## LiCoGe$_{2}$ (Fm$\bar{3}$m)
r²SCAN results
net magnetic moment: 0.00 μB/atom

## SmEr$_{3}$S$_{6}$ (P2$_{1}$/m)
HSE06 results
remark: 4f levels left out
calculated least direct gap: 1.83 eV